Computed values

According to r2SCAN, a neutral O vacancy (3-fold site) in AgCuFe2O4 (P-6m2) (32-atom cell) has a total magnetic moment per cell of 38.03 μ_B and a maximum local spin moment of 4.049 μ_B.
At the MS1 level, Hf6CuGa2 (P-62m, #189) shows a DOS within ~0.4 eV of EF of 0.931 states/eV per atom.
According to SevenNet-l3i5 (machine-learned potential), V_N^{0} in BaLaNO (Pmc2_1, #26) (32-atom cell, μi = μi(pure element)) (remark: doubtful: it relaxed to a cell whose proportions differ from the given one's by over 8%) has a formation enthalpy of 1.97 eV.
According to HSE06, a neutral Hg-on-Mg antisite in MgHgSe2 (I-42d) (32-atom cell) has a calculated widest band gap in the vicinity of the Fermi level of 1.419 eV and a calculated energy of the lowest unoccupied state relative to the highest occupied state of 1.419 eV.